Simulation summary

Compound	Symmetry	System	Method	Remark	Result
LaNi₄Zn	No. 65	-	LDA	-	N(E) within ~0.2 eV of EF 0.617 states/eV per atom
RuRh₂Pt	No. 119	+1% uniaxial strain along [001]	r2SCAN+rVV10	-	N(E) within ~0.2 eV of EF 1.157 states/eV per atom; average Fermi velocity 4.648 10⁵ m/s; ΔE vs. the undeformed cell 1.342 meV per atom; uniaxial normal stress (compression negative) 3.311 GPa
B19 VPt	-	-	HSE	-	N(E) within ~0.2 eV of EF 0.743 states/eV per atom; average Fermi velocity 4.156 10⁵ m/s
HfVWSi6	Fmm2	-	r2SCAN-L	-	N(E) within ~0.2 eV of EF 0.241 states/eV per atom
Ga₃In₂Bi₅	No. 119	-	GGA-PBEsol	-	N(E) within ~0.2 eV of EF 0.130 states/eV per atom
NbCu₂Pt	No. 123	-	PBEsol+SOC	-	N(E) within ~0.2 eV of EF 1.195 states/eV per atom; average Fermi velocity 2.888 10⁵ m/s
LaAl	No. 194	-	BEEF-vdW	doubtful	N(E) within ~0.2 eV of EF 0.889 states/eV per atom
EuVNiAs₂	No. 119	-	HSE	-	N(E) within ~0.2 eV of EF 0.200 states/eV per atom; DOS spin polarization near EF 28.59 %; largest single-site spin moment (m_max) 6.669 μB
AuAsTe₄	No. 12	at 3 GPa	r²SCAN	-	N(E) within ~0.2 eV of EF 0.452 states/eV per atom
ZrPtSe₂Te₂	No. 156	-	HSE06+D3(BJ)	-	N(E) within ~0.2 eV of EF 0.162 states/eV per atom; GH 38.65 GPa; VRH Young's modulus 93.77 GPa; elastic stiffness constant C11 139.8 GPa; elastic stiffness constant C12 37.14 GPa; elastic stiffness constant C13 25.38 GPa
Ti4Si3Pd	P4/mmm	-	optB88-vdW	-	N(E) within ~0.2 eV of EF 0.747 states/eV per atom
Ba2Ni2SnSbGe4	Amm2	-	r²SCAN	-	N(E) within ~0.2 eV of EF 0.356 states/eV per atom
Zr₂Au₂GaAl	No. 187	-	r²SCAN	-	N(E) within ~0.2 eV of EF 0.735 states/eV per atom; free-carrier plasma energy averaged over all directions 3.815 eV; Drude plasma frequency for light polarized in the basal plane 3.417 eV; Drude ħω_p (c-axis component) 4.508 eV; orientationally averaged ρλ figure of merit 14.68 10⁻¹⁶ Ω m²; basal-plane ρλ 20.39 10⁻¹⁶ Ω m²
Mg₄RhAg	No. 123	-	LDA	-	N(E) within ~0.2 eV of EF 0.284 states/eV per atom
SrFeCoSi₂	No. 119	+2.25% biaxial strain in the (001) plane	HSE	-	N(E) within ~0.2 eV of EF 0.301 states/eV per atom; ΔE vs. the undeformed cell 14.19 meV per atom; average in-plane stress (tensile positive) 5.908 GPa
Ti₄Mo₃Pt	No. 47	-	LDA	-	N(E) within ~0.2 eV of EF 1.060 states/eV per atom
Hf₂CO	No. 129	on the lattice of Hf2CN	r²SCAN	-	N(E) within ~0.2 eV of EF 0.315 states/eV per atom
Pb₄SiGe₃	No. 156	-2.25% biaxial strain in the (10-10) plane	TM	-	N(E) within ~0.2 eV of EF 0.174 states/eV per atom
BaPdSiGe2	I4mm	-	HSE	-	N(E) within ~0.2 eV of EF 0.334 states/eV per atom
Sr2Ir2AlSi	P4mm	-4.5% biaxial strain in the (001) plane, other dimensions held	SCAN	-	N(E) within ~0.2 eV of EF 0.572 states/eV per atom; ΔE vs. the undeformed cell 71.11 meV per atom; average in-plane stress (tensile positive) -11.50 GPa
cubic perovskite BaNbO₃	No. 221	-	HSE	-	N(E) within ~0.2 eV of EF 0.214 states/eV per atom
NaRhF₆	No. 148	-	GGA-PBEsol	-	N(E) within ~0.2 eV of EF 0.918 states/eV per atom; DOS spin polarization near EF -100 %; GH 5.78 GPa; VRH Young's modulus 12.89 GPa; elastic stiffness constant C11 11.51 GPa; elastic stiffness constant C12 -2.30 GPa
VMo₂	No. 139	-	HISS	-	N(E) within ~0.2 eV of EF 0.353 states/eV per atom; average Fermi velocity 8.403 10⁵ m/s
InAuNiSn	No. 156	+1.5% biaxial strain in the (11-20) plane, other dimensions held	HSEsol+SOC	-	N(E) within ~0.2 eV of EF 0.394 states/eV per atom; average Fermi velocity 9.655 10⁵ m/s; average in-plane stress (tensile positive) 3.655 GPa